Calculated properties

1. wurtzite ZnO [P63mc], Li on Zn's site next to Li on Zn's site, charge -1, spin 1/2, about C1 symmetry, nucleus: Zn with 4 O at 1.94 to 1.99 Å, 1.99 Å from the atom with the most spin: DD-PBE0 on HSE06 geometries quadrupole coupling eQVzz/h of ⁶⁷Zn 11.5 MHz, net spin on the atom (in its Voronoi cell) 0.009 electrons